First-principles data

crystal	symmetry	theory	result	expt.
AuAgK<sub>2</sub>I<sub>4</sub>	Fmm2	r2SCAN+rVV10	calculated band gap 2.62 eV	-
calcite-type GaBO<sub>3</sub>	-	a calculation of effective masses (r2SCAN on HSE06's structure, without spin-orbit coupling)	hole mass in the lightest direction 2.02 mₑ; hole mass in the heaviest direction 3.71 mₑ; holes' distance to the next band at their edge 0.26 eV; electrons' least distance to the next band, among the states near their edge 2.24 eV; holes' least distance to the next band, among the states near their edge 0.00 eV	-
famatinite Cu<sub>3</sub>SbS<sub>4</sub>	-	DFT-r2SCAN	density 4.72 g/cm³; cohesive energy 3.57 eV/atom	density 4.687 g/cm³ (famatinite, 299 K, X-ray density)
HgSbO<sub>3</sub>	P-31m	DFT-HSE06	calculated band gap 1.90 eV	-
NbTi<sub>2</sub>B<sub>2</sub>	P4/mbm	PBEsol with the coupling to phonons	Sommerfeld coefficient γ 12.94 mJ/(mol K²)	-
SBr<sub>3</sub>Cl	Pc	r2SCAN+rVV10	formation energy -0.07 eV/atom	-
LiSiON	Pca2<sub>1</sub>	DFT-r2SCAN	density 2.76 g/cm³; energy above competing phases -15 meV/atom; cohesive energy 5.51 eV/atom	-
Ba<sub>4</sub>GeNI	I4mm	DFT-r2SCAN	density 5.05 g/cm³; energy above competing phases 64 meV/atom; cohesive energy 3.51 eV/atom; states at Fermi level 0.12 per eV per atom	-
BaCN<sub>2</sub>	I4/mcm	a calculation of effective masses (r2SCAN on HSE06's structure, without spin-orbit coupling)	mean hole mass 1.04 mₑ; density-of-states mass of the electrons 0.79 mₑ; electron mass in the lightest direction 0.37 mₑ; electron mass in the heaviest direction 1.21 mₑ; electrons' distance to the next band at their edge 2.41 eV; density-of-states mass of the holes 1.44 mₑ	-
CsZnScS3	Cmcm	r2SCAN+rVV10	magnetic moment 0.00 μB/atom	-
Sr<sub>2</sub>BaGeBr<sub>2</sub>	P-3m1	r2SCAN+rVV10	density 4.73 g/cm³; energy above competing phases 129 meV/atom; cohesive energy 3.67 eV/atom	-
CuBiLi<sub>2</sub>Cl<sub>6</sub>	R3	r2SCAN+rVV10, for one domain at 0 K	size of the longitudinal piezoelectric coefficient d along c 3.6 pC/N	-
NbBiO<sub>4</sub>	Cc	r2SCAN+rVV10	formation energy -2.34 eV/atom	-
SnGaAu	P2<sub>1</sub>3	r2SCAN+rVV10, from the optical spectrum	plasma energy of the free electrons 6.56 eV	-
YP5O14	C2/c	r2SCAN, of the electrons alone, at long wavelengths	refractive index 1.599; birefringence 0.017	-
La<sub>2</sub>O<sub>6</sub>S	C2/c	r2SCAN+rVV10	formation energy -3.02 eV/atom	-
Mo<sub>2</sub>TeO<sub>8</sub>	P-3m1	DFT-HSE06	calculated least direct gap 3.62 eV	-
V<sub>2</sub>Pb<sub>3</sub>O<sub>8</sub>	R-3m	DFT-HSE06	calculated least direct gap 4.36 eV; calculated band gap with spin-orbit coupling 4.01 eV	-
Y3P	Pnma	DFT-r2SCAN	root-mean-square Fermi velocity 1.67 10⁵ m/s	-
Bi2ZnPdO6	P21/c	DFT-r2SCAN	electronic permittivity 8.82; lowest optical vibration at Γ 61 cm⁻¹; highest vibration at Γ, with the longitudinal shift 596 cm⁻¹; mean frequency of the polar vibrations 144 cm⁻¹	-
AlPt<sub>4</sub>MgSi	P4/mmm	DFT-r2SCAN	resistivity at 300 K 4.7 μΩ cm	-
PbPd(CN)4	P2/c	r2SCAN+rVV10	lowest optical vibration at Γ 27 cm⁻¹; highest vibration at Γ, with the longitudinal shift 2226 cm⁻¹	-
Cs<sub>2</sub>TeI<sub>6</sub>	Fm-3m	r2SCAN+rVV10, harmonic	top of the phonon spectrum by r2SCAN 180 cm⁻¹; most imaginary phonon (negative, or 0 if there is none) by r2SCAN 0 cm⁻¹; lowest optical phonon at Γ (negative if imaginary) by r2SCAN 16 cm⁻¹; mean frequency of Cs's vibrations by r2SCAN 41 cm⁻¹; root-mean-square displacement of Cs along one axis at 0 K by r2SCAN 0.058 Å; mean force constant of Cs by r2SCAN 14 N/m	-
AuLiNa<sub>2</sub>Te<sub>2</sub>	Pmc2<sub>1</sub>	r2SCAN+rVV10	calculated band gap 1.17 eV	-